Simulation summary

At the DFT (r2SCAN) level, Sr2NiRhGa4 in Amm2 shows an elastic constant (C44) of 21.9 GPa, an elastic constant (C55) of 28.8 GPa and an elastic constant (C66) of 55.5 GPa.
According to DFT (r2SCAN), NdAu2Al2 in P4/nmm, #129 has a states at the Fermi level of 0.46 per eV per atom.
At the DFT (r2SCAN) level, Ba2HfP2N6 in R-3m, #166 shows a field gradient Vzz (Ba) of 12.6 ×10²¹ V/m², a field gradient's asymmetry (Ba) of 0.00, a quadrupole coupling size (Ba) of 71.8 MHz, a highest NQR line (Ba) of 35.9 MHz, a field gradient Vzz (Hf) of -3.03 ×10²¹ V/m² and a field gradient's asymmetry (Hf) of 0.00.
At the DFT (r2SCAN) level, Nb3Au in Cmmm shows a states at the Fermi level of 0.71 per eV per atom.
At the DFT (r2SCAN) level, BaRh5Sb2 in Immm, #71 shows a mean Bader basin volume (Ba) of 23.8 Å³, a mean Bader basin volume (Rh) of 18.9 Å³ and a mean Bader basin volume (Sb) of 18.5 Å³.
According to DFT (r2SCAN), Na3LiBi2O6 in C2/m, #12 has an energy above hull of 92 meV/atom, a cohesive energy of 3.66 eV/atom, a density of 6.16 g/cm³ and a formation energy with spin-orbit coupling of -1.382 eV/atom.
According to DFT (r2SCAN), CaYZn2Al2 in P-3m1, #164 has a nearest neighbours (Zn–Al) of 2.60 Å, a nearest neighbours (Y–Zn) of 3.05 Å and a nearest neighbours (Ca–Al) of 3.31 Å.
At the DFT (r2SCAN) level, Y3PdPt8 in R3m, #160 shows a nearest neighbours (Pt–Pt) of 2.65 Å, a nearest neighbours (Y–Pt) of 2.96 Å and a nearest neighbours (Pd–Pt) of 3.00 Å.
According to r2SCAN+rVV10, C6H10Cl2CuN14 in P2_1/c, #14 has an electrons per atom (filled shells, H 1s) of 0.7, a band centre from the valence band top (filled shells, H 1s) of -6.34 eV, an electrons per atom (filled shells, Cl 3p) of 5.6 and a band centre from the valence band top (filled shells, Cl 3p) of -1.95 eV.
According to DFT (r2SCAN), CaRhB4 in Cmmm has a colour CIELAB (L*) of 72, a colour CIELAB (a*) of -1, a colour CIELAB (b*) of 2 and a colour CIELAB (C*) of 2.
At the DFT (r2SCAN) level, Rh2CuAl8 in C2/m shows a field gradient Vzz (Rh) of 1.79 ×10²¹ V/m², a field gradient's asymmetry (Rh) of 0.38, a field gradient Vzz (Cu) of 1.23 ×10²¹ V/m², a field gradient's asymmetry (Cu) of 0.78, a quadrupole coupling size (Cu) of 6.56 MHz and a highest NQR line (Cu) of 3.60 MHz.
At the r2SCAN+rVV10 shifted to the HSE06 gap level, InAlSe2 in C2/c, #15 shows a refractive index at long wavelengths of 3.01, an electronic permittivity of 9.05, a refractive index at 589 nm of 3.13, a birefringence at long wavelengths of 0.589, a birefringence at 589 nm of 0.101 and an onset of direct absorption at 1 per μm of 1.40 eV.